Calculated properties

formula & system & functional & surface energy [J/m2] \\
\hline
monoclinic Cr$_3$Se$_4$(20$\bar{1}$) surface & top layer Se, then Cr & r2SCAN & 0.36 \\